Formula	Symmetry	Case	Method	Result
Mg4IrPdGe2	P-6m2, No. 187	-	r2SCAN-L	density of states within about 0.2 eV of the Fermi energy 0.174 states/eV per atom
HfSSe	P3m1	-1.6% biaxial strain in the (0001) plane	rVV10	softest optical mode frequency at q = 0 (negative if unstable) 18.88 1/cm